Computed values

Q: What does TASK give for grossite Al4CaO7?
A: The calculated offset of the lowest direct gap above the band gap from the TASK meta-GGA is 0.00 eV.

Q: What does r2SCAN give for TiV2Tc2Co (P-3m1)?
A: The total magnetic moment per atom is 0.23 μB per atom.